Computed values

[r²SCAN-D4//ωB97X-D3(BJ)] S⁻ formation from gaseous AsS2 by electron-induced ion-pair dissociation, leaving AsS⁺ (remark: not checked against measurements): thermochemical threshold energy at 0 K = 8.80 eV
[r²SCAN-D4//ωB97X-D3(BJ)] gas-phase dissociative electron attachment e⁻ + Si(tBu)Cl2 → SiCl2 + tBu⁻ (remark: not checked against measurements): thermochemical threshold energy at 0 K = 1.93 eV